Computed values

Crystal  Space group  Method  Remark  Excess enthalpy over a mechanical mixture of P3m1 PdNiAuIn₂ and P3m1 PdNiAgIn₂ [meV per atom]
Pd3Ni3Ag2AuIn6  R3  r2SCAN-L  doubtful: it includes the strain energy of another functional's geometry  0.844